Computed values

- AgInGeSe4 in I-4: r²SCAN + spin-orbit coupling thermopower of the undoped material at 900 K assuming DOS-proportional scattering -753 μV/K
- ordered In$_{0.5}$Al$_{0.5}$S in C2/c, No. 15: r²SCAN + spin-orbit coupling (remark: The undoped crystal's own electrons and holes change the coefficient by 10 μV/K or more up to 10¹⁸ per cm³ at 600 K and up to 10¹⁹ at 900 K, and the second set's often at heavier doping and lower temperature too. Those values hang on the gap, and on giving electrons and holes the same relaxation time. r2SCAN usually makes a gap too narrow. HSE06 gives these bands a gap of 0.92 eV) thermopower of the undoped material at 600 K assuming DOS-proportional scattering -563 μV/K, thermopower of the undoped material at 900 K assuming DOS-proportional scattering -380 μV/K
- Hf2TiNi2Pd2As4 in Pm: HSE06 + spin-orbit coupling thermopower of the undoped material at room temperature assuming DOS-proportional scattering -1 μV/K, thermopower of the undoped material at 600 K assuming DOS-proportional scattering -4 μV/K, thermopower of the undoped material at 900 K assuming DOS-proportional scattering -2 μV/K
- InBa$_{2}$SbSe$_{5}$ in Cmc2$_{1}$, No. 36: r²SCAN + spin-orbit coupling (remark: The undoped crystal's own electrons and holes change the coefficient by 10 μV/K or more up to 10¹⁸ per cm³ at 900 K, and the second set's often at heavier doping and lower temperature too. Those values hang on the gap, and on giving electrons and holes the same relaxation time. r2SCAN usually makes a gap too narrow. HSE06 gives these bands a gap of 1.45 eV) thermopower of the undoped material at 600 K assuming DOS-proportional scattering -853 μV/K, thermopower of the undoped material at 900 K assuming DOS-proportional scattering -541 μV/K